Calculated properties

- 4H-SiC, ruthenium substituting for silicon (RuSi), Si_h site, net magnetic moment 0 μB when the charge is 0 and 1 μB when it is -1: HSE06 acceptor ionization energy (0/-) 2.71 eV, (0/-) defect level below the bottom of the conduction band 0.43 eV